1. CuPdF4(11-1) surface (C2/m), slab: large: DFT (r2SCAN) ΔE_ads(OOH) at the r²SCAN level 3.49 eV